DFT results

- fcc copper, Zr–vacancy pair (Zr(Cu)–v(Cu)), ground-state configuration along the migration path: PBEsol (remark: this method missed its lab check) algebraically smallest eigenvalue of Pij, the elastic dipole tensor (positive if the crystal expands) 1.5 eV, intermediate eigenvalue of the elastic dipole tensor (positive for lattice expansion) 7.7 eV, largest principal value of the elastic dipole tensor (positive for lattice expansion) 8.6 eV
- 4H-SiC [P63mc], B on C's site next to interstitial O, in its lowest form at each charge: DD-r2SCAN (remark: not checked against measurements) minimum eigenvalue of the elastic dipole tensor P(q = +1), electron chemical potential at the VBM (positive for a defect that expands the host) 5.9 eV, intermediate principal component of the defect elastic dipole in charge state +1, Fermi energy at the valence-band maximum, positive for a defect that expands the host 18.3 eV, maximum principal elastic dipole, charge +1, EF − E_VBM = 0 (positive for expansion) 29.6 eV